| crystal | space group | theory | distance between the nearest arsenic and oxygen atoms [angstrom] | distance between the nearest molybdenum and oxygen atoms [angstrom] | distance between the nearest barium and oxygen atoms [angstrom] |
|---|---|---|---|---|---|
| BaMo(AsO4)2 | P-3, No. 147 | r2SCAN+U | 1.66 | 2.02 | 2.96 |